[SiF(OH)₃]⁰(aq), singlet, tetrahedral structure | B3LYP-D4/C-PCM with no outer waters | Si–F bond distance: 1.612 angstrom | bond distance between silicon and the hydroxyl oxygen: 1.620 angstrom